Q: What does r²SCAN+rVV10 give for the iron monoboride (110) (Pnma)/lead sulfide (100) (Fm$\bar{3}$m) interface?
A: The shortest distance across is 1.89 Å and the interface dipole is 0.794 eV.